Calculated properties

Within r2SCAN+rVV10, Y₃HfBi₅ (space group P6₃/mcm, hexagonal) is found to have a states at Fermi level with spin-orbit coupling of 0.35 per eV per atom.
Within r2SCAN+U, Co₃Rh₄O₁₂ (space group Im3̄, cubic) is found to have a nearest neighbours (Co–O) of 1.84 Å and a nearest neighbours (Rh–O) of 1.98 Å.
Y₆CoSn₂ (space group Imm2, orthorhombic) was studied in DFT (r2SCAN), where its electrons per atom (filled shells, Sn 5p) equals 3.3 and its band centre from the Fermi level (filled shells, Sn 5p) equals -1.99 eV.
Within r2SCAN+U, NiMnIO₆ (space group C2/c, monoclinic) is found to have a quadrupole coupling size (Mn) of 31.2 MHz, a highest NQR line (Mn) of 8.89 MHz, a field gradient Vzz (I) of -9.70 ×10²¹ V/m², a field gradient's asymmetry (I) of 0.02, a quadrupole coupling size (I) of 161 MHz and a highest NQR line (I) of 48.4 MHz.
Within DFT (r2SCAN), SrRuPdAs₂ (space group I4̄m2, tetragonal) is found to have a mean Bader charge (Sr) of 1.43 e, a mean Bader charge (Ru) of -0.11 e, a mean Bader charge (Pd) of -0.30 e and a mean Bader charge (As) of -0.51 e.
CsReH₂Cl₈ (space group P1̄, triclinic) was studied in r2SCAN+rVV10, where its distance to the next valence band of its spin equals 0.03 eV.
TaCo (space group Pnma, orthorhombic) was studied in DFT (r2SCAN), where its nearest neighbours (Ta–Co) equals 2.53 Å.
Within DFT (r2SCAN), Rb₂Pb(SeO₄)₂ (space group R3̄m, rhombohedral) is found to have a field gradient Vzz (Se) of -1.73 ×10²¹ V/m² and a field gradient's asymmetry (Se) of 0.00.
NaMn₂Se₃ (space group P3̄m1, trigonal) was studied in DFT (r2SCAN), where its calculated band gap equals 0.00 eV.
cubic perovskite thallium magnesium fluoride was studied in DFT (r2SCAN), where its r2SCAN gap without the coupling equals 4.65 eV.
Within DFT (r2SCAN), RhPtIn (space group P63/mmc) is found to have a states at Fermi level with spin-orbit coupling of 0.70 per eV per atom.
Within DFT (r2SCAN), ordered Ba₀.₅Sr₀.₅V₂N₄ (space group P3̄1m, trigonal) is found to have an elastic constant (C11) of 188 GPa, an elastic constant (C12) of 80.2 GPa, an elastic constant (C13) of 53.4 GPa, an elastic constant (C33) of 128 GPa, an elastic constant (C44) of 40.9 GPa and an elastic constant (C15) of -7.6 GPa.